DFT results

With PBEsol, we obtain for zinc blende gallium monoarsenide (-1% equibiaxial strain in (110)) a total energy per atom referenced to zero strain of 2.361 meV atom⁻¹ and a half-trace of the in-plane stress tensor (compression negative) of -1.554 GPa.
With PBEsol, we obtain for half-Heusler NiMnSb (5 GPa) a unit-cell edge length a of 5.750 Å, a density of 8.223 g/cm^3, an avg. NN distance r_NN of 2.490 Å, a shortest center-to-vertex distance in the Mn coordination polyhedron of 2.490 Å, a d_max from Mn to its first coordination shell of 2.490 Å and a ΔV/V_0 of -3.524 %. Experimentally, NiMnSb (C1_b half-Heusler, F-43m) at ambient pressure has a density of 7530 kg/m³, or 7.53 g/cm³. Experimentally, NiMnSb (C1_b, F-43m) at ambient pressure has a = 5.922 Å.
With PBEsol, we obtain for Fe3CoPd4Ni4 (Pmm2) (-1.6% biaxial strain in the (001) plane) a net magnetization of 1.19 μB/atom.
With LDA+SOC, we obtain for Ta4RuS8 (P-3m1) (+1.5% biaxial strain in the (0001) plane) a density of states within about 0.4 eV of the Fermi energy of 0.487 states/eV per atom.
Calculations on ordered PbS0.2Te0.8 (I4/mmm) (0.5 GPa) with PBE yield a calculated bandgap of 0.47 eV.
Calculations on Si3CO8 (C2) with GW (G₀W₀@PBE) yield a calculated bandgap of 8.93 eV.
Calculations on ordered Ge0.5Si0.5O2 (Cmmm) (-1.2% uniaxial deformation along [001]) with PBEsol yield a total energy per atom referenced to zero strain of 2.039 meV atom⁻¹ and a uniaxial stress (tension positive) of -6.266 GPa.
Calculations on Sc5In2N7 (C2/m) (+1.6% biaxial strain in the (010) plane) with PBEsol yield a unit-cell edge length a of 14.17 Å, a lattice parameter b of 3.182 Å, a lattice parameter c of 7.913 Å, a density of 5.544 g/cm^3, an avg. NN distance r_NN of 2.246 Å and a shortest center-to-vertex distance in the Sc coordination polyhedron of 2.212 Å.
With HSE06, we obtain for ScGaO3 (Pnma) a calculated bandgap of 5.74 eV.
Calculations on GaAlInN3 (P3m1) with PBEsol yield a directional harmonic mean hole mass ⟨1/m_h*⟩⁻¹ of 0.708 m₀, a Voigt–Reuss–Hill shear modulus of 132.7 GPa, a polycrystalline Young's modulus (Hill) of 331.3 GPa, a C11 of 423.6 GPa and a C12 of 137.7 GPa.
Calculations on Si8C7Ge (Pm) (+2.25% uniaxial strain along [001]) with PBE yield a unit-cell edge length a of 7.612 Å, a lattice parameter b of 3.142 Å, a lattice parameter c of 7.841 Å, a density of 3.382 g/cm^3, an avg. NN distance r_NN of 1.929 Å and a shortest center-to-vertex distance in the C coordination polyhedron of 1.875 Å.
With PBE, we obtain for Pb2TiSnO6 (Pmm2) a directional harmonic mean hole mass ⟨1/m_h*⟩⁻¹ of 0.621 m₀.
Calculations on vanadium(III) nitride (P6_3/mmc) (-3% biaxial strain in (0001), no Poisson relaxation) with PBEsol yield a density of states within about 0.2 eV of the Fermi energy of 0.344 states/eV per atom, an avg. Fermi velocity v_F of 3.184 10⁵ m/s, a total energy per atom referenced to zero strain of 40.13 meV atom⁻¹ and a half-trace of the in-plane stress tensor (compression negative) of -27.16 GPa.
Calculations on Sn2Pb3Si3 (P3m1) (at 2 GPa) with PBEsol yield a density of states within about 0.2 eV of the Fermi energy of 0.310 states/eV per atom.
With PBEsol, we obtain for ordered In0.5Al0.5Sb (P3m1) (+0.5% equibiaxial strain in (0001)) a lattice strain Δd/d_0 of the (0001) planes of -0.255 %.
Calculations on hexagonal gallium mononitride (-0.5% equibiaxial strain in (0001)) with PBEsol yield a lattice strain Δd/d_0 of the (0001) planes of 0.239 %.